First-principles data

When Sc2Mg3Co2 (Cmmm) is calculated with r2SCAN + spin-orbit coupling, the magnetocrystalline anisotropy K is 0.11 MJ/m³ and the MAE is 0.047 meV per magnetic atom. When 193Ir Mössbauer spectroscopy of Y$_4$MgIr (F$\bar{4}$3m) is calculated with r2SCAN, the Mössbauer quadrupole splitting of iridium is 4.48 mm/s, the electric field gradient V$_{zz}$ at Ir is 29.1 ×10²¹ V/m² and the electric field gradient asymmetry η at the iridium nucleus is 0.00. We ran r2SCAN + spin-orbit coupling on Cr2C (Pnma) and found that its magnetocrystalline anisotropy K is 0.13 MJ/m³ and its MAE is 0.011 meV per magnetic atom. When CaMn2Cl6 (C2/m) is calculated with r2SCAN+U+rVV10, the m(Mn) is 4.50 Bohr magnetons.